Relaxed structures from a DFT study of these cases:
- (ethylcyclopentadienyl)(pyrrolyl)ruthenium adsorbed on a full inhibitor layer of acetylacetone (enol) (bound by Hacac → C5H7O2* + ½ H2; 3.4 per nm²) on bare TiN(100)
- the reaction Ru(EtCp)(NC4H4) → C11H12NRu* + H* (by C-H scission, on the surface's metal atoms; Ru(EtCp)(NC4H4) = (ethylcyclopentadienyl)(pyrrolyl)ruthenium) at a full inhibitor layer of acetylacetone (enol) (bound by Hacac → C5H7O2* + ½ H2; 3.4 per nm²) on bare TiN(100)
- the reaction Ru(EtCp)(NC4H4) → Ru(EtCp)* + NC4H4* (Ru(EtCp)(NC4H4) = (ethylcyclopentadienyl)(pyrrolyl)ruthenium) at a full inhibitor layer of acetylacetone (enol) (bound by Hacac → C5H7O2* + ½ H2; 3.4 per nm²) on bare TiN(100)
- the reaction [C5H7O2]* + Ru(EtCp)(NC4H4) → EtCp* + [C5H7O2]Ru(NC4H4)* (Ru(EtCp)(NC4H4) = (ethylcyclopentadienyl)(pyrrolyl)ruthenium) at a full inhibitor layer of acetylacetone (enol) (bound by Hacac → C5H7O2* + ½ H2; 3.4 per nm²) on bare TiN(100)
- (ethylcyclopentadienyl)(pyrrolyl)ruthenium adsorbed on a full inhibitor layer of acetylacetone (enol) (bound by Hacac → C5H7O2* + ½ H2; 3.4 per nm²), less one molecule per cell, on bare TiN(100)

They can include metastable forms and reference structures, such as a clean host or a free molecule. Learned potentials proposed many of the starting structures, and made any amorphous part.

A slab (C41H55N81O12RuTi80), relaxed in r2SCAN+rVV10 with the first 80 atoms held:
270
Lattice="13.3585 0 0 0 13.3585 0 0 0 30" pbc="T T F"
N 0 0 6
N 6.679 0 6
Ti 4.676 0.668 6
Ti 11.355 0.668 6
N 2.672 1.336 6
N 9.351 1.336 6
Ti 0.668 2.004 6
Ti 7.347 2.004 6
N 5.343 2.672 6
N 12.023 2.672 6
Ti 3.34 3.34 6
Ti 10.019 3.34 6
N 1.336 4.008 6
N 8.015 4.008 6
Ti 6.011 4.676 6
Ti 12.691 4.676 6
N 4.008 5.343 6
N 10.687 5.343 6
Ti 2.004 6.011 6
Ti 8.683 6.011 6
N 0 6.679 6
N 6.679 6.679 6
Ti 4.676 7.347 6
Ti 11.355 7.347 6
N 2.672 8.015 6
N 9.351 8.015 6
Ti 0.668 8.683 6
Ti 7.347 8.683 6
N 5.343 9.351 6
N 12.023 9.351 6
Ti 3.34 10.019 6
Ti 10.019 10.019 6
N 1.336 10.687 6
N 8.015 10.687 6
Ti 6.011 11.355 6
Ti 12.691 11.355 6
N 4.008 12.023 6
N 10.687 12.023 6
Ti 2.004 12.691 6
Ti 8.683 12.691 6
Ti 0 0 8.112
Ti 6.679 0 8.112
N 4.676 0.668 8.112
N 11.355 0.668 8.112
Ti 2.672 1.336 8.112
Ti 9.351 1.336 8.112
N 0.668 2.004 8.112
N 7.347 2.004 8.112
Ti 5.343 2.672 8.112
Ti 12.023 2.672 8.112
N 3.34 3.34 8.112
N 10.019 3.34 8.112
Ti 1.336 4.008 8.112
Ti 8.015 4.008 8.112
N 6.011 4.676 8.112
N 12.691 4.676 8.112
Ti 4.008 5.343 8.112
Ti 10.687 5.343 8.112
N 2.004 6.011 8.112
N 8.683 6.011 8.112
Ti 0 6.679 8.112
Ti 6.679 6.679 8.112
N 4.676 7.347 8.112
N 11.355 7.347 8.112
Ti 2.672 8.015 8.112
Ti 9.351 8.015 8.112
N 0.668 8.683 8.112
N 7.347 8.683 8.112
Ti 5.343 9.351 8.112
Ti 12.023 9.351 8.112
N 3.34 10.019 8.112
N 10.019 10.019 8.112
Ti 1.336 10.687 8.112
Ti 8.015 10.687 8.112
N 6.011 11.355 8.112
N 12.691 11.355 8.112
Ti 4.008 12.023 8.112
Ti 10.687 12.023 8.112
N 2.004 12.691 8.112
N 8.683 12.691 8.112
N -0.001 0.002 10.241
N 6.678 0.002 10.242
Ti 4.639 0.657 10.222
Ti 11.319 0.658 10.222
Ti 0.7 2.004 10.229
Ti 7.38 2.004 10.229
N 5.343 2.672 10.237
N 12.022 2.672 10.236
Ti 3.308 3.335 10.231
Ti 9.988 3.335 10.232
Ti 6.046 4.686 10.216
Ti 12.724 4.686 10.216
N 4.009 5.341 10.24
N 10.688 5.341 10.241
Ti 1.981 6.021 10.223
Ti 8.661 6.022 10.225
Ti 4.673 7.352 10.23
Ti 11.351 7.352 10.231
Ti 0.696 8.668 10.222
Ti 7.375 8.669 10.223
N 5.344 9.351 10.241
N 12.023 9.351 10.241
Ti 3.315 10.037 10.224
Ti 9.993 10.036 10.224
Ti 6.017 11.35 10.233
Ti 12.696 11.349 10.232
Ti 2.027 12.683 10.229
Ti 8.706 12.683 10.229
N 2.672 1.333 10.268
N 9.351 1.333 10.27
N 1.335 4.011 10.259
N 8.015 4.011 10.26
N 6.672 6.685 10.258
N 13.351 6.685 10.258
N 2.679 8.015 10.259
N 9.358 8.016 10.261
N 1.331 10.687 10.262
N 8.01 10.687 10.263
N 4.015 12.018 10.261
N 10.694 12.018 10.261
Ti 5.338 2.673 12.206
Ti 12.018 2.673 12.208
Ti 4.005 5.351 12.218
Ti 10.685 5.351 12.22
Ti 5.344 9.351 12.221
Ti 12.024 9.35 12.221
Ti 0 13.348 12.217
Ti 6.68 13.35 12.218
N 4.699 0.675 12.327
N 11.379 0.674 12.327
N 0.652 1.998 12.34
N 7.332 1.998 12.342
N 5.985 4.671 12.307
N 12.663 4.673 12.306
N 2.018 6.007 12.301
N 8.698 6.008 12.304
N 4.674 7.345 12.323
N 11.351 7.345 12.326
N 0.657 8.684 12.289
N 7.335 8.687 12.293
N 3.356 10.01 12.298
N 10.033 10.011 12.297
N 6.015 11.354 12.327
N 12.695 11.353 12.326
N 1.989 12.694 12.31
N 8.669 12.695 12.308
Ti 2.671 1.334 12.426
Ti 9.353 1.332 12.431
N 3.356 3.353 12.361
N 10.036 3.352 12.362
Ti 1.342 4.005 12.389
Ti 8.021 4.002 12.391
Ti 0.007 6.675 12.398
Ti 6.685 6.673 12.398
Ti 2.681 8.015 12.417
Ti 9.358 8.019 12.423
Ti 1.339 10.676 12.423
Ti 8.016 10.681 12.429
Ti 4.004 12.028 12.412
Ti 10.683 12.025 12.41
O 2.793 1.259 14.415
O 9.478 1.255 14.422
O 1.067 4.196 14.372
O 7.75 4.178 14.374
O 6.584 6.772 14.395
O 13.262 6.793 14.397
O 2.637 8.01 14.366
O 9.301 8.042 14.37
O 1.355 10.602 14.368
O 8.024 10.646 14.379
O 4.047 12.014 14.379
O 10.723 11.998 14.371
H 12.256 2.23 14.803
H 5.631 2.189 14.865
H 0.58 1.871 15.181
H 7.318 1.865 15.242
C 6.809 3.948 15.197
C 0.106 3.963 15.173
C 13.107 2.528 15.434
C 6.477 2.511 15.488
C 6.109 6.326 15.483
C 12.78 6.341 15.48
C 3.338 1.288 15.565
C 10.037 1.275 15.566
C 2.314 8.059 15.592
C 8.984 8.098 15.598
C 1.449 10.423 15.62
C 8.125 10.465 15.631
C 4.25 12.304 15.594
C 10.957 12.297 15.579
H 3.53 3.407 15.687
H 10.031 3.406 15.718
C 6.08 4.964 15.834
C 12.738 4.976 15.816
H 4.881 8.012 15.94
H 12.149 10.561 15.939
H 3.296 6.198 15.97
H 9.953 6.227 15.963
H 11.565 8.032 15.957
H 5.481 10.595 15.966
H 0.474 12.291 15.974
H 7.091 12.297 16.035
C 10.739 0.208 16.139
C 4.012 0.212 16.158
C 1.827 9.213 16.223
C 8.499 9.252 16.232
C 3.207 2.581 16.326
H 1.582 6.183 16.307
H 8.249 6.235 16.35
C 9.871 2.541 16.366
C 2.484 6.794 16.386
C 9.161 6.835 16.397
C 5.604 7.363 16.441
C 12.281 7.37 16.449
H 6.152 2.362 16.519
H 12.774 2.367 16.459
C 4.705 11.173 16.471
C 11.419 11.18 16.466
C 1.158 11.612 16.487
C 7.84 11.657 16.504
H 2.159 2.78 16.563
H 3.862 10.491 16.621
H 8.748 12.256 16.609
H 8.845 2.615 16.734
H 5.482 4.686 16.693
H 12.124 4.689 16.662
H 6.448 8 16.718
H 13.13 7.996 16.736
H 10.562 10.534 16.681
H 2.085 12.163 16.666
H 4.324 0.349 17.186
H 11.09 0.343 17.156
H 3.786 2.576 17.25
H 10.546 2.575 17.221
H 5.163 6.932 17.337
H 11.835 6.931 17.339
H 1.739 9.169 17.303
H 8.422 9.21 17.313
H 2.667 6.996 17.443
H 9.375 7.042 17.446
H 5.065 11.511 17.442
H 11.835 11.551 17.4
H 1.163 0.745 17.478
H 0.745 11.34 17.456
H 7.511 11.364 17.501
C 0.758 0.938 18.459
N 13.053 0.196 18.941
H 2.558 10.885 19.038
H 0.508 9.52 19.156
H 1.942 2.662 19.265
C 1.155 1.936 19.393
H 12.771 10.862 19.491
H 4.253 12.882 19.629
C 13.199 9.948 19.907
C 2.563 11.452 19.957
H 12.397 9.229 20.077
C 12.774 0.712 20.193
Ru 1.43 13.285 20.248
C 3.462 12.515 20.266
C 0.291 1.789 20.515
H 11.955 0.321 20.776
C 1.666 11.277 21.064
C 0.585 10.251 21.203
H 0.285 2.38 21.416
H 1.027 9.329 21.599
C 3.126 13.015 21.562
H 13.237 10.601 21.962
H 3.623 0.46 22.082
C 2.028 12.244 22.054
H 1.54 12.37 23.009

A slab (C41H55N81O12RuTi80), relaxed in r2SCAN+rVV10 with the first 80 atoms held:
270
Lattice="13.3585 0 0 0 13.3585 0 0 0 30" pbc="T T F"
N 0 0 6
N 6.679 0 6
Ti 4.676 0.668 6
Ti 11.355 0.668 6
N 2.672 1.336 6
N 9.351 1.336 6
Ti 0.668 2.004 6
Ti 7.347 2.004 6
N 5.343 2.672 6
N 12.023 2.672 6
Ti 3.34 3.34 6
Ti 10.019 3.34 6
N 1.336 4.008 6
N 8.015 4.008 6
Ti 6.011 4.676 6
Ti 12.691 4.676 6
N 4.008 5.343 6
N 10.687 5.343 6
Ti 2.004 6.011 6
Ti 8.683 6.011 6
N 0 6.679 6
N 6.679 6.679 6
Ti 4.676 7.347 6
Ti 11.355 7.347 6
N 2.672 8.015 6
N 9.351 8.015 6
Ti 0.668 8.683 6
Ti 7.347 8.683 6
N 5.343 9.351 6
N 12.023 9.351 6
Ti 3.34 10.019 6
Ti 10.019 10.019 6
N 1.336 10.687 6
N 8.015 10.687 6
Ti 6.011 11.355 6
Ti 12.691 11.355 6
N 4.008 12.023 6
N 10.687 12.023 6
Ti 2.004 12.691 6
Ti 8.683 12.691 6
Ti 0 0 8.112
Ti 6.679 0 8.112
N 4.676 0.668 8.112
N 11.355 0.668 8.112
Ti 2.672 1.336 8.112
Ti 9.351 1.336 8.112
N 0.668 2.004 8.112
N 7.347 2.004 8.112
Ti 5.343 2.672 8.112
Ti 12.023 2.672 8.112
N 3.34 3.34 8.112
N 10.019 3.34 8.112
Ti 1.336 4.008 8.112
Ti 8.015 4.008 8.112
N 6.011 4.676 8.112
N 12.691 4.676 8.112
Ti 4.008 5.343 8.112
Ti 10.687 5.343 8.112
N 2.004 6.011 8.112
N 8.683 6.011 8.112
Ti 0 6.679 8.112
Ti 6.679 6.679 8.112
N 4.676 7.347 8.112
N 11.355 7.347 8.112
Ti 2.672 8.015 8.112
Ti 9.351 8.015 8.112
N 0.668 8.683 8.112
N 7.347 8.683 8.112
Ti 5.343 9.351 8.112
Ti 12.023 9.351 8.112
N 3.34 10.019 8.112
N 10.019 10.019 8.112
Ti 1.336 10.687 8.112
Ti 8.015 10.687 8.112
N 6.011 11.355 8.112
N 12.691 11.355 8.112
Ti 4.008 12.023 8.112
Ti 10.687 12.023 8.112
N 2.004 12.691 8.112
N 8.683 12.691 8.112
N -0.001 0.002 10.242
N 6.678 0.002 10.24
Ti 4.643 0.658 10.216
Ti 11.322 0.658 10.215
Ti 0.698 2.007 10.231
Ti 7.378 2.007 10.229
N 5.343 2.672 10.235
N 12.022 2.672 10.236
Ti 3.306 3.34 10.228
Ti 9.986 3.34 10.228
Ti 6.046 4.685 10.219
Ti 12.726 4.685 10.219
N 4.008 5.342 10.24
N 10.687 5.342 10.24
Ti 1.979 6.017 10.225
Ti 8.659 6.018 10.225
Ti 4.671 7.354 10.23
Ti 11.35 7.354 10.23
Ti 0.693 8.667 10.223
Ti 7.372 8.668 10.224
N 5.343 9.352 10.242
N 12.022 9.352 10.241
Ti 3.312 10.036 10.226
Ti 9.991 10.035 10.224
Ti 6.017 11.349 10.235
Ti 12.697 11.349 10.234
Ti 2.024 12.681 10.228
Ti 8.703 12.68 10.225
N 2.672 1.333 10.259
N 9.351 1.333 10.26
N 1.334 4.01 10.268
N 8.014 4.01 10.268
N 6.672 6.685 10.259
N 13.351 6.685 10.258
N 2.678 8.015 10.259
N 9.356 8.015 10.26
N 1.33 10.687 10.266
N 8.009 10.686 10.266
N 4.016 12.017 10.259
N 10.695 12.017 10.256
Ti 5.35 2.669 12.204
Ti 12.028 2.669 12.206
Ti 4.007 5.349 12.215
Ti 10.686 5.349 12.215
Ti 5.342 9.355 12.222
Ti 12.021 9.355 12.221
Ti 0.004 13.348 12.222
Ti 6.684 13.349 12.219
N 4.701 0.676 12.306
N 11.379 0.675 12.303
N 3.354 3.349 12.341
N 10.034 3.348 12.34
N 5.985 4.669 12.324
N 12.664 4.671 12.323
N 2.014 6.004 12.299
N 8.695 6.004 12.299
N 4.674 7.348 12.32
N 11.352 7.348 12.319
N 0.655 8.691 12.296
N 7.335 8.692 12.3
N 3.355 10.014 12.301
N 10.032 10.013 12.298
N 6.018 11.357 12.338
N 12.696 11.356 12.338
N 1.989 12.695 12.312
N 8.668 12.694 12.306
Ti 9.343 1.348 12.39
Ti 2.663 1.35 12.387
N 0.65 1.993 12.36
N 7.331 1.992 12.359
Ti 1.328 4.018 12.431
Ti 8.009 4.016 12.429
Ti 6.678 6.678 12.407
Ti 13.356 6.679 12.406
Ti 2.671 8.013 12.413
Ti 9.35 8.014 12.416
Ti 1.334 10.675 12.432
Ti 8.013 10.676 12.436
Ti 3.997 12.036 12.393
Ti 10.673 12.033 12.388
O 2.923 1.22 14.379
O 9.603 1.217 14.381
O 1.179 4.107 14.417
O 7.867 4.101 14.416
O 6.645 6.714 14.365
O 13.316 6.729 14.364
O 2.685 7.978 14.361
O 9.368 7.991 14.362
O 1.443 10.608 14.396
O 8.122 10.633 14.407
O 4.094 11.999 14.389
O 10.735 11.994 14.37
H 5.05 3.225 14.877
H 11.756 3.209 14.885
C 10.571 1.446 15.175
C 3.871 1.462 15.19
H 3.351 3.543 15.216
H 10.056 3.531 15.221
C 11.312 12.444 15.407
C 4.628 12.46 15.442
C 4.19 2.903 15.482
C 10.891 2.884 15.482
C 0.666 4.116 15.582
C 7.351 4.104 15.58
C 6.491 6.464 15.595
C 13.165 6.476 15.595
C 2.705 8.193 15.61
C 9.385 8.199 15.613
C 1.917 10.585 15.576
C 8.573 10.584 15.594
H 7.302 1.976 15.722
H 12.743 10.914 15.692
H 1.728 12.708 15.705
C 11.345 0.44 15.768
C 4.632 0.457 15.804
H 0.681 1.984 15.754
H 6.077 10.95 15.775
H 8.118 12.668 15.831
H 3.799 6.399 16.03
H 10.482 6.404 16.019
H 5.33 8.22 15.97
H 12.005 8.233 15.988
C 0.028 5.215 16.173
C 6.715 5.202 16.174
C 2.438 9.438 16.196
C 9.101 9.436 16.206
C 5.272 11.439 16.327
C 11.962 11.413 16.271
C 7.495 2.831 16.373
C 0.826 2.857 16.393
C 8.468 11.832 16.436
C 1.838 11.855 16.376
H 11.19 3.023 16.522
H 4.491 3.058 16.519
H 2.122 6.373 16.542
H 8.811 6.377 16.548
C 3.011 7.007 16.481
C 9.699 7.011 16.478
C 6.107 7.63 16.46
C 12.792 7.644 16.464
H 11.216 10.647 16.5
H 4.537 10.661 16.545
H 5.27 0.746 16.631
H 12 0.711 16.588
H 0.305 8.3 16.55
H 6.978 8.285 16.563
H 8.523 2.725 16.729
H 1.847 2.797 16.78
H 9.435 12.094 16.867
H 2.73 11.989 16.988
H 0.995 11.838 17.066
H 0.142 2.819 17.239
H 6.828 2.809 17.235
H 6.432 5.091 17.214
H 13.108 5.105 17.214
H 12.368 11.837 17.187
H 2.634 9.515 17.259
H 9.28 9.509 17.273
H 7.788 11.67 17.274
H 5.653 11.864 17.254
H 3.296 7.299 17.491
H 5.776 7.325 17.452
H 9.995 7.302 17.485
H 12.479 7.337 17.462
H 2.047 0.65 18.281
H 0.458 9.909 18.549
N 13.343 0.304 18.742
H 11.455 9.452 18.734
C 1.287 0.647 19.049
H 2.962 10.629 19.23
H 11.093 11.11 19.202
C 11.064 10.073 19.543
C 0.782 10.204 19.537
H 10.022 9.79 19.703
H 11.564 0.262 19.936
C 12.629 0.435 19.918
C 2.111 10.587 19.893
Ru 0.774 12.267 20.237
C 1.412 1.007 20.419
C 13.311 10.291 20.701
C 11.872 9.899 20.822
H 2.31 1.329 20.923
C 0.112 0.869 20.983
H 11.826 8.849 21.138
C 2.113 10.922 21.28
H 11.421 10.479 21.632
C 0.786 10.741 21.775
H 2.966 11.253 21.853
H 13.176 1.068 22.001
H 0.459 10.909 22.791

A slab (C36H48N81O10RuTi80), relaxed in r2SCAN+rVV10 with the first 80 atoms held:
256
Lattice="13.3585 0 0 0 13.3585 0 0 0 30" pbc="T T F"
N 0 0 6
N 6.679 0 6
Ti 4.676 0.668 6
Ti 11.355 0.668 6
N 2.672 1.336 6
N 9.351 1.336 6
Ti 0.668 2.004 6
Ti 7.347 2.004 6
N 5.343 2.672 6
N 12.023 2.672 6
Ti 3.34 3.34 6
Ti 10.019 3.34 6
N 1.336 4.008 6
N 8.015 4.008 6
Ti 6.011 4.676 6
Ti 12.691 4.676 6
N 4.008 5.343 6
N 10.687 5.343 6
Ti 2.004 6.011 6
Ti 8.683 6.011 6
N 0 6.679 6
N 6.679 6.679 6
Ti 4.676 7.347 6
Ti 11.355 7.347 6
N 2.672 8.015 6
N 9.351 8.015 6
Ti 0.668 8.683 6
Ti 7.347 8.683 6
N 5.343 9.351 6
N 12.023 9.351 6
Ti 3.34 10.019 6
Ti 10.019 10.019 6
N 1.336 10.687 6
N 8.015 10.687 6
Ti 6.011 11.355 6
Ti 12.691 11.355 6
N 4.008 12.023 6
N 10.687 12.023 6
Ti 2.004 12.691 6
Ti 8.683 12.691 6
Ti 0 0 8.112
Ti 6.679 0 8.112
N 4.676 0.668 8.112
N 11.355 0.668 8.112
Ti 2.672 1.336 8.112
Ti 9.351 1.336 8.112
N 0.668 2.004 8.112
N 7.347 2.004 8.112
Ti 5.343 2.672 8.112
Ti 12.023 2.672 8.112
N 3.34 3.34 8.112
N 10.019 3.34 8.112
Ti 1.336 4.008 8.112
Ti 8.015 4.008 8.112
N 6.011 4.676 8.112
N 12.691 4.676 8.112
Ti 4.008 5.343 8.112
Ti 10.687 5.343 8.112
N 2.004 6.011 8.112
N 8.683 6.011 8.112
Ti 0 6.679 8.112
Ti 6.679 6.679 8.112
N 4.676 7.347 8.112
N 11.355 7.347 8.112
Ti 2.672 8.015 8.112
Ti 9.351 8.015 8.112
N 0.668 8.683 8.112
N 7.347 8.683 8.112
Ti 5.343 9.351 8.112
Ti 12.023 9.351 8.112
N 3.34 10.019 8.112
N 10.019 10.019 8.112
Ti 1.336 10.687 8.112
Ti 8.015 10.687 8.112
N 6.011 11.355 8.112
N 12.691 11.355 8.112
Ti 4.008 12.023 8.112
Ti 10.687 12.023 8.112
N 2.004 12.691 8.112
N 8.683 12.691 8.112
N 0 0.001 10.243
N 6.677 0.005 10.242
Ti 4.64 0.662 10.224
Ti 11.319 0.652 10.226
Ti 0.698 2.004 10.23
Ti 7.375 2.011 10.233
N 5.341 2.674 10.239
N 12.021 2.668 10.236
Ti 3.31 3.335 10.238
Ti 9.99 3.33 10.23
Ti 6.041 4.693 10.223
Ti 12.722 4.68 10.214
N 4.007 5.34 10.247
N 10.687 5.338 10.239
Ti 1.983 6.021 10.228
Ti 8.656 5.998 10.217
Ti 4.673 7.35 10.234
Ti 11.377 7.341 10.22
N 9.359 8.014 10.235
Ti 0.694 8.677 10.225
Ti 7.343 8.657 10.206
N 12.03 9.35 10.237
N 5.34 9.351 10.239
Ti 3.322 10.03 10.228
Ti 10.026 10.047 10.209
N 8.009 10.689 10.237
Ti 5.99 11.361 10.223
Ti 12.696 11.351 10.231
Ti 2.03 12.681 10.231
Ti 8.712 12.706 10.22
N 2.671 1.334 10.271
N 9.35 1.338 10.269
N 1.336 4.01 10.266
N 8.012 4.006 10.262
N 0 6.685 10.255
N 6.672 6.681 10.256
N 2.678 8.015 10.266
N 1.333 10.688 10.265
N 4.01 12.019 10.263
N 10.695 12.021 10.261
Ti 5.337 2.674 12.215
Ti 12.011 2.668 12.208
Ti 10.685 5.348 12.22
Ti 4.006 5.356 12.231
Ti 9.35 8.017 12.209
Ti 5.353 9.345 12.225
Ti 12.019 9.352 12.22
Ti 8.021 10.682 12.211
Ti 13.354 13.346 12.22
Ti 6.679 13.352 12.218
N 4.698 0.675 12.328
N 11.376 0.669 12.334
N 0.648 1.996 12.337
N 7.327 1.996 12.341
N 5.987 4.675 12.316
N 12.663 4.673 12.292
N 2.017 6.005 12.317
N 8.708 6.024 12.327
N 4.681 7.345 12.342
N 11.335 7.351 12.344
N 0.657 8.686 12.293
N 7.362 8.702 12.331
N 3.358 10.011 12.303
N 10.014 9.994 12.339
N 12.688 11.352 12.331
N 1.988 12.694 12.31
N 8.661 12.679 12.325
Ti 2.668 1.328 12.434
Ti 9.354 1.327 12.432
N 3.35 3.354 12.372
N 10.034 3.354 12.36
Ti 1.334 4 12.391
Ti 8.022 4.004 12.393
Ti 0.017 6.68 12.378
Ti 6.703 6.678 12.397
Ti 2.682 8.025 12.43
Ti 1.341 10.681 12.428
N 6.038 11.345 12.353
Ti 4.005 12.021 12.416
Ti 10.681 12.021 12.419
O 2.743 1.262 14.426
O 9.454 1.277 14.419
O 0.968 4.126 14.413
O 7.733 4.165 14.386
O 13.279 6.745 14.377
O 6.743 6.836 14.416
O 2.619 8.065 14.384
O 1.331 10.628 14.374
O 4.033 12.038 14.373
O 10.609 11.973 14.387
H 12.019 2.171 14.787
H 5.376 2.365 14.766
H 0.367 1.801 15.112
H 7.036 1.864 15.117
C 13.28 3.903 15.093
C 6.73 3.992 15.151
H 10.892 7.648 15.211
C 12.502 6.271 15.264
C 12.905 2.466 15.372
C 6.261 2.58 15.384
C 6.243 6.403 15.498
C 3.196 1.244 15.614
C 12.436 4.911 15.597
C 2.233 8.077 15.593
C 1.278 10.402 15.621
C 10.454 12.105 15.639
C 4.249 12.32 15.588
C 9.718 1.146 15.654
H 3.115 3.368 15.83
C 6.065 5.041 15.794
H 9.686 3.263 15.903
C 11.613 7.265 15.943
H 5.834 10.923 15.871
H 1.673 6.082 16.04
H 5.099 8.126 16.018
H 13.248 11.98 16.004
H 3.398 6.361 16.1
H 11.551 10.335 16.125
C 3.889 0.173 16.196
H 12.225 8.117 16.249
C 1.651 9.19 16.224
H 11.654 4.611 16.286
H 9.812 10.18 16.297
C 10.119 13.31 16.27
H 12.608 2.326 16.415
H 5.925 2.425 16.41
C 2.947 2.479 16.442
C 2.434 6.801 16.36
C 4.93 11.249 16.394
C 9.535 2.373 16.513
C 5.828 7.456 16.484
H 4.265 10.382 16.457
C 10.655 10.86 16.46
C 0.783 11.546 16.462
H 1.548 12.33 16.472
H 5.424 4.789 16.631
H 9.093 5.526 16.662
H 6.71 8.054 16.731
H 1.9 2.513 16.755
H 11.075 6.87 16.801
H 8.509 2.413 16.891
H 4.172 0.292 17.235
H 3.572 2.507 17.334
H 1.476 9.104 17.289
H 10.205 2.379 17.374
H 2.365 6.943 17.439
H 5.414 7.04 17.401
H 5.187 11.575 17.401
H 10.168 13.321 17.352
H 10.728 11.067 17.527
H 0.566 11.253 17.489
C 8.758 5.832 17.643
N 8.974 7.123 18.095
H 13.09 6.883 18.176
H 12.294 4.399 18.393
H 7.656 4.065 18.465
C 7.99 5.083 18.577
H 11.234 8.511 18.693
H 12.826 9.289 18.733
C 12.852 7.173 19.203
C 12.189 8.546 19.219
C 11.859 4.763 19.312
C 8.351 7.197 19.327
Ru 9.893 5.7 19.488
C 7.723 5.963 19.663
H 0.453 7.22 19.734
C 12.025 6.091 19.823
H 8.346 8.122 19.883
H 10.75 2.99 20.117
C 11.05 4.021 20.223
H 12.003 8.886 20.241
H 7.155 5.748 20.554
C 11.314 6.158 21.064
C 10.713 4.885 21.311
H 11.244 7.022 21.707
H 10.113 4.621 22.168
